Simulation summary

compound; symmetry; case; functional; calculated band gap [eV]
TaNi5; F-43m; -; DFT-r2SCAN; 0.00
HfSc3Zn2Al6; R3m; -; DFT-r2SCAN; 0.00
Fe3CoPt2; P2/m; -3.6% biaxial strain in the (010) plane; DFT (LDA); 0.00
Ti2ZrBa3O9; Cmmm, no. 65; at a pressure of 6 GPa; B3LYP; 3.99